Calculated properties

| formula | symmetry | system | method | remark | result |
|---|---|---|---|---|---|
| BaCaPb4 | Pnma | +4.5% biaxial strain in the (010) plane, other dimensions held | PET-OMat-S (machine-learned potential) | - | total energy per atom referenced to zero strain 25.96 meV atom⁻¹; mean in-plane normal stress in the tension-positive convention 2.302 GPa |
| TlAlPo₂ | No. 140 | (001) plane strained biaxially by +4.5%, remaining dimensions unchanged | DFT-PBEsol | - | optical transition energy (median) 2.686 eV; total energy per atom referenced to zero strain 19.44 meV atom⁻¹; mean in-plane normal stress in the tension-positive convention 1.982 GPa |
| Cs₂PdTe₂ | No. 71 | - | DFT-HSE06 | - | computed band-gap energy 1.3 eV |
| Ag₂ZnSiS₂Te₂ | No. 8 | - | DFT-PBEsol | - | ΔE relative to the Fmm2 configuration -18.25 meV atom⁻¹ |
| V₆NiGe | No. 200 | - | SevenNet-l3i5 (machine-learned potential) | - | volume 13 Å³/atom |
| Mn₂CoSi₃ | No. 65 | - | DFT-r2SCAN | not the ground state | formation energy from the elements -0.2 eV per atom |
| PdPbI₆ | No. 166 | - | rev-vdW-DF2 | - | volume 41 Å³/atom |
| Fe₂Ni | No. 71 | (010) plane strained biaxially by +2%, remaining dimensions unchanged | DFT-PBEsol | - | mean distance to the closest neighbouring atom 2.496 Å; shortest Ni nearest-neighbour distance 2.496 Å; d_max from Ni to its first coordination shell 2.665 Å |
| MnNiSb₂ | No. 164 | - | TASK | not the ground state | mean density of states in a window of roughly ±0.2 eV centred on EF 0.470 states/eV per atom; average Fermi velocity 5.614 10⁵ m/s; spin polarisation of the electronic states near the Fermi level -23.50 %; highest spin moment of any atom 4.169 μ_B |
| KBrF₂ | No. 166 | - | RS-DDH | - | computed min. direct gap 6.967 eV |
| BaO₆Br₂ | No. 15 | - | TPSS | doubtful | hole effective mass (harmonic mean over directions) 3.874 m₀ |
| Y₂S₂Se | No. 71 | - | DFT-r2SCAN | - | hole effective mass (harmonic mean over directions) 0.705 m₀; Voigt–Reuss–Hill shear modulus 28.05 GPa; modulus of elasticity (Hill average) 71.95 GPa; maximum phonon frequency at Γ (simulation cell) 308.7 cm-1; ν_VRH 0.283; speed of sound (longitudinal, polycrystalline) 4.899 km/s |
| BTl₃Al₃Sb₇ | No. 160 | - | SevenNet-l3i5 (machine-learned potential) | without LO-TO splitting | highest phonon wavenumber at q = 0 (without LO–TO splitting) 462 cm-1 |
| Sc₄C₂SbAs | No. 187 | (11-20)-plane biaxial strain: +0.5% | PET-MAD-S 1.6 (machine-learned potential) | - | volume 17 Å³/atom |
| Zr₂TiNi₂Si₃ | No. 36 | - | r2SCAN+rVV10 | - | formation energy from the elements -0.9 eV per atom |
| CrFe₂Ni₅ | No. 139 | (001)-plane biaxial strain: -2% | SevenNet-0 (machine-learned potential) | - | volume 11 Å³/atom |
| Lu₄AlSiNO₈ | No. 14 | - | DFT-PBEsol | - | min. optical phonon freq. at Γ (imag. as negative) 50.38 cm-1 |
| MgZn4S2Se3 | R3m | - | DFT-PBEsol | - | volume 22 Å³/atom |
| ZrW4Se10 | P-3m1 | - | DFT (LDA) | - | computed band-gap energy 0.0 eV |
| Pt₅SSe₄Te₅ | No. 156 | (0001)-plane biaxial strain: +0.5% | r2SCAN+D3(BJ) | - | ε⊥ (normal to the (0001) plane) -0.745 % |
| FePd4Ni4 | C2/m | -1% biaxial strain in the (100) plane | DFT-r2SCAN | - | mean density of states in a window of roughly ±0.2 eV centred on EF 0.880 states/eV per atom; spin polarisation of the electronic states near the Fermi level -74.47 %; highest spin moment of any atom 3.442 μ_B; total energy per atom referenced to zero strain 2.668 meV atom⁻¹; mean in-plane normal stress in the tension-positive convention -3.408 GPa |
| CaIrO₃ (calcium iridate) | No. 182 | (0001) plane strained biaxially by +1.5%, remaining dimensions unchanged | OFR2 | - | mean density of states in a window of roughly ±0.2 eV centred on EF 0.576 states/eV per atom; total energy per atom referenced to zero strain 4.045 meV atom⁻¹; mean in-plane normal stress in the tension-positive convention 3.293 GPa |
| UCo₂Ge₂ | No. 139 | (001)-plane biaxial strain: +0.8% | DFT-r2SCAN | doubtful | total energy per atom referenced to zero strain 1.119 meV atom⁻¹; mean in-plane normal stress in the tension-positive convention 1.124 GPa |
| Ag₂InAsSe₄ | No. 82 | - | DFT-r2SCAN | - | volume 28 Å³/atom |
| C₁₈H₁₄O₂S₂ | No. 2 | at 1 gigapascals | rVV10 | - | hole effective mass (harmonic mean over directions) 1.429 m₀ |
| Pt₂CuAl₄ | No. 12 | - | DFT-PBEsol | - | min. optical phonon freq. at Γ (imag. as negative) 63.21 cm-1 |
| Fr₃RbNa₂BiAs | No. 156 | using the Cs₃RbNa₂BiAs cell parameters | HSE12s | - | computed min. direct gap 0.383 eV |
| ScAgGa | No. 189 | - | DFT-PBEsol | - | formation energy from the elements -0.5 eV per atom |
| Ag₂FeSnS₄ | No. 42 | (001) plane strained biaxially by +2%, remaining dimensions unchanged | DFT-r2SCAN | - | net spin moment 0.0 μB per atom |
| BeAg₂GeS₄ | No. 121 | using the BeAg₂SnS₄ cell parameters | PET-MAD-S 1.6 (machine-learned potential) | - | bulk modulus B0 50 GPa |
| CaCoNiGe₂ | No. 119 | (001)-plane biaxial strain: -1% | DFT-r2SCAN | - | volume 16 Å³/atom |
| PuGa | No. 139 | - | DFT-PBEsol | - | formation energy from the elements -0.5 eV per atom |